formula; symmetry; case; method; remark; result; measured
W2MoSiGe5; C2; -; PET-MAD-S 1.6+D3(BJ) (machine-learned potential); -; ΔEf -0.02 eV/atom; -
Si2GeSn; P3m1, No. 156; (11-20) slab, H-passivated thin film, t = 8.2 Å; PBEsol; doubtful: it includes the strain energy of another functional's geometry; E_surf with the bulk solid and H2 molecules as reference states 0.212 J m-2; -
MnS; Fm-3m; -; LDA; -; "density of states within about 0.4 eV of the Fermi energy 0.830 states/eV per atom; spin polarization ratio near the Fermi energy -30.77 %; largest local spin magnetic moment μ_spin 3.024 Bohr magnetons"; MnS (α, Fm-3m): ordered moment 5 μB (for Mn, 4.2 K)
HfZr3O8; P-42m, No. 111; -; HSE06@PBE; -; calculated band gap 6.15 eV; -